Calculations on aluminum bismuth oxide (AlBiO2) (C2/m) with HISS yield a DOS within ~0.4 eV of EF of 0.106 states/eV per atom.